NaSrSb (F-43m); r²SCAN; largest longitudinal piezoelectric stress coefficient: 0.23 C/m²; largest longitudinal piezoelectric strain coefficient: 8.5 pC/N; largest longitudinal piezoelectric voltage coefficient: 99.7 mV m/N; largest piezoelectric shear coefficient: 14.8 pC/N; hydrostatic piezoelectric coefficient: 0.0 pC/N; largest coupling of a longitudinal thickness vibration: 1.4 %